r²SCAN run on Al-substituted 3C-SiC (F-43m, 0.926% of the Si sublattice, dopant concentration 4.5×10²⁰ cm⁻³), periodic array of neutral dopants, at the undoped r2SCAN lattice, no spin-orbit coupling (remark: not checked against measurements) finished: Fermi level depth below the valence band maximum (undoped host, rigid-band approximation, same hole concentration) = 0.066 eV, g(E_F) of the undoped host in the rigid-band model at equal hole concentration = 9.5e+21 per eV per cm³
r²SCAN run on InAs (space group F-43m) doped with Ge to 1.1×10²¹ cm⁻³ (6.25% substitution of As), periodic array of neutral dopants, at the undoped r2SCAN+rVV10 lattice, no spin-orbit coupling (remark: not checked against measurements) finished: E_VBM − E_F of the pure host at equal hole concentration with a homogeneous compensating background charge = 0.280 eV
LAK on r²SCAN geometries run on InAs (space group F-43m) doped with Mg to 1.1×10²¹ cm⁻³ (6.25% substitution of In), periodic array of neutral dopants, at the undoped r2SCAN+rVV10 lattice, no spin-orbit coupling (remark: not checked against measurements) finished: E_VBM − E_F = 0.255 eV, conduction band edge energy measured from the Fermi level = 0.982 eV
HSE06 on r²SCAN geometries run on GaN (P63mc) with Mg on 2.78% of the Ga sites (1.2×10²¹ cm⁻³), periodic array of neutral dopants, at the undoped r2SCAN lattice, no spin-orbit coupling (remark: not checked against measurements) finished: E_VBM − E_F = 0.157 eV, conduction band edge energy measured from the Fermi level = 3.318 eV
LAK on r²SCAN geometries run on Fd-3m Ge_(1−x)In_x with x = 0.781% (3.4×10²⁰ substitutional In atoms per cm³), periodic array of neutral dopants, at the undoped r2SCAN lattice, no spin-orbit coupling, conduction band edge taken at L (remark: not checked against measurements) finished: E_VBM − E_F = 0.201 eV, conduction band edge energy measured from the Fermi level = 0.893 eV
TASK on r²SCAN geometries run on heavily boron-doped germanium (Fd-3m, 3.12% of sites substituted, 1.4×10²¹ cm⁻³), periodic array of neutral dopants, at the undoped r2SCAN lattice, no spin-orbit coupling, conduction band edge taken at L (remark: not checked against measurements) finished: E_VBM − E_F = 0.532 eV, conduction band edge energy measured from the Fermi level = 1.238 eV
HSE06 on r²SCAN geometries run on heavily boron-doped silicon (Fd-3m, 3.12% of sites substituted, 1.5×10²¹ cm⁻³), periodic array of neutral dopants, at the undoped r2SCAN lattice, no spin-orbit coupling (remark: not checked against measurements) finished: E_VBM − E_F = 0.398 eV, conduction band edge energy measured from the Fermi level = 1.488 eV
r²SCAN run on InAs (space group F-43m) doped with Zn to 1.1×10²¹ cm⁻³ (6.25% substitution of In), periodic array of neutral dopants, at the undoped r2SCAN+rVV10 lattice, no spin-orbit coupling (remark: not checked against measurements) finished: Fermi level depth below the valence band maximum (undoped host, rigid-band approximation, same hole concentration) = 0.282 eV, g(E_F) of the undoped host in the rigid-band model at equal hole concentration = 6.3e+21 per eV per cm³
LAK on r²SCAN geometries run on heavily B-doped Si3Ge (P-4m2) with 0.694% substitution on the Si sublattice (2.5×10²⁰ cm⁻³), ordered alloy, periodic array of neutral dopants, site beside 4 Si, at the undoped r2SCAN lattice, site symmetry -42m, no spin-orbit coupling (remark: not checked against measurements; another form is close in energy, and other methods may prefer it) finished: Fermi level depth below the valence band maximum (undoped host, rigid-band approximation, same hole concentration) = 0.143 eV, g(E_F) of the undoped host in the rigid-band model at equal hole concentration = 2.9e+21 per eV per cm³
TASK on r²SCAN geometries run on GaAs (space group F-43m) doped with C to 1.4×10²¹ cm⁻³ (6.25% substitution of As), periodic array of neutral dopants, at the undoped r2SCAN lattice, no spin-orbit coupling (remark: not checked against measurements) finished: E_VBM − E_F of the pure host at equal hole concentration with a homogeneous compensating background charge = 0.362 eV
r²SCAN run on F-43m InP host with cadmium incorporated at 3.12% of the indium lattice positions (6.1×10²⁰ cm⁻³), periodic array of neutral dopants, at the undoped r2SCAN+rVV10 lattice, no spin-orbit coupling (remark: not checked against measurements) finished: E_VBM − E_F of the pure host at equal hole concentration with a homogeneous compensating background charge = 0.175 eV
TASK on r²SCAN geometries run on Fd-3m Si_(1−x)B_x with x = 1.85% (9.2×10²⁰ substitutional B atoms per cm³), periodic array of neutral dopants, at the undoped r2SCAN lattice, no spin-orbit coupling (remark: not checked against measurements) finished: E_VBM − E_F of the pure host at equal hole concentration with a homogeneous compensating background charge = 0.323 eV
LAK on r²SCAN geometries run on Fd-3m Ge_(1−x)Al_x with x = 1.85% (8.1×10²⁰ substitutional Al atoms per cm³), periodic array of neutral dopants, at the undoped r2SCAN lattice, no spin-orbit coupling, conduction band edge taken at L (remark: not checked against measurements) finished: E_VBM − E_F = 0.347 eV, conduction band edge energy measured from the Fermi level = 1.080 eV
TASK on r²SCAN geometries run on Ge (Fd-3m) with Al on 0.781% of the Ge sites (3.4×10²⁰ cm⁻³), periodic array of neutral dopants, at the undoped r2SCAN lattice, no spin-orbit coupling, conduction band edge taken at L (remark: not checked against measurements) finished: E_VBM − E_F of the pure host at equal hole concentration with a homogeneous compensating background charge = 0.235 eV
TASK on r²SCAN geometries run on F-43m GaAs host with carbon incorporated at 3.7% of the arsenic lattice positions (8.1×10²⁰ cm⁻³), periodic array of neutral dopants, at the undoped r2SCAN lattice, no spin-orbit coupling (remark: not checked against measurements) finished: E_VBM − E_F = 0.248 eV, conduction band edge energy measured from the Fermi level = 1.485 eV
LAK on r²SCAN geometries run on SiGe (F-43m) with B on 3.7% of the Si sites (8.7×10²⁰ cm⁻³), ordered alloy, periodic array of neutral dopants, at the undoped r2SCAN lattice, no spin-orbit coupling (remark: not checked against measurements) finished: E_VBM − E_F of the pure host at equal hole concentration with a homogeneous compensating background charge = 0.320 eV